With MACE-MPA-0 (machine-learned potential), we obtain for NbIrTiAl (F-43m) (remark: not the ground state) a lowest optical phonon at the zone centre (negative if imaginary) of 119.3 cm⁻¹.
With DFT (PBEsol), we obtain for GaAlP2 (P-4m2) (at a pressure of 1.5 GPa) (remark: without LO-TO splitting) a highest zone-center phonon frequency of 444 cm-1.
Calculations on RbCO3 (R-3c) (-3.6% biaxial strain in the (11-20) plane, other dimensions held) with DFT (r2SCAN) yield an energy relative to the unstrained cell of 6.025 meV/atom and a mean in-plane stress, positive in tension of -1.490 GPa.
Calculations on Zr4GeC2As (P-6m2) with HSE03 yield a density of states within about 0.2 eV of the Fermi level of 0.309 states/eV per atom.
Calculations on α-PbO2 (Pbcn) (-0.5% uniaxial strain along [100]) with DFT (r2SCAN) yield an energy relative to the unstrained cell of 0.098 meV/atom and a uniaxial stress, positive in tension of -0.447 GPa.
Calculations on HfZr2GeO8 (Cmm2) with DSH yield a calculated smallest direct gap of 5.210 eV.
With hybrid DFT (HSE06), we obtain for B20 PdAl a volume of 14.4 Å³/atom.
With DFT (r2SCAN), we obtain for CaZn5Te6 (P-31m) a density of states within about 0.4 eV of the Fermi level of 0.331 states/eV per atom.
Calculations on GeSbSe3 (R-3) (uniaxial strain ∥ [1-100]: +0.5%) with r2SCAN+D3(BJ) yield a lowest optical phonon at the zone centre (negative if imaginary) of 32.79 cm⁻¹.
Calculations on SnZrI6 (R-3) with DFT (r2SCAN) yield a calculated smallest direct gap of 1.524 eV.
With DFT (r2SCAN), we obtain for Zr2Ta2Rh (I4/mmm) a volume of 18.7 Å³/atom.
Calculations on CeSnO4 (P4/mmm) with MACE-MPA-0 (machine-learned potential) yield a volume of 12.6 Å³/atom.
Calculations on YScAl2N4 (P2/m) (+2.4% biaxial strain parallel to (001)) with evGW0@r2SCAN yield a calculated band gap of 1.72 eV.
With hybrid DFT (HSE06), we obtain for MgMnCr4Se8 (F-43m) a formation energy of -1.00 eV/atom.
Calculations on rubidium hexafluoroiridate(V) (RbIrF6) (R-3m) (lattice parameters set to KIrF6 values) with DFT-LDA yield a net magnetic moment of 0.25 μB/atom.
Calculations on BaB2PbO6 (R-3) with DD-r2SCANH yield a calculated smallest direct gap of 5.454 eV.